Computed values

## monoclinic Cu4InGaAl2O8 [#10]
HSE06 results
remark: doubtful: it includes the strain energy of another functional's geometry
mixing energy relative to Cu2InAlO4 and Cu2GaAlO4 in the Pnnm structure: 17.90 meV/atom